{"formula": "H loss from cyclo[CH2CH2CH2CH2CH2]* to the surface, giving cyclo[CH2CH2CH2CH2CH]* + H*, on Ru(0001)", "xc": "rev-vdW-DF2", "transition-state C–H bond length for the bond being broken [Å]": 1.59, "abs(ν_imag) at the TS, rigid slab [cm-1]": 820, "net Bader charge of the adsorbate at the transition state [e]": -0.13, "E_ZPE(TS) − E_ZPE(IS) [eV]": -0.13}